## non-crystalline In–Ga–Zn oxide with [In]:[Ga]:[Zn] = 1:4:1, O atom (bonded to 1 In and 2 Ga at 1.83 to 2.24 Å), undefected host, quenched structure no. 5
HSE06 on r²SCAN geometries results
remark: such values missed their lab check; a learned potential made the glass
¹⁷O C_Q: 5.98 MHz